DFT results

| compound | system | method | remark | QCC C_Q for In-115 [MHz] |
|---|---|---|---|---|
| non-crystalline InGaZnO4 | In atom (bonded to 5 O; to 6 O without the defect; 2.36 Å from the defect) at an O vacancy holding two H (charge +2; as one H on metal and a hydroxyl; the missing O was bonded to 3 In and 1 Ga; nearest metals In at 2.1 Å, In at 2.2 Å, Ga at 2.3 Å, In at 2.4 Å and Ga at 3.4 Å) | LAK on r2SCAN geometries | such values missed their lab check, which had only other elements; a learned potential made the glass | -119 |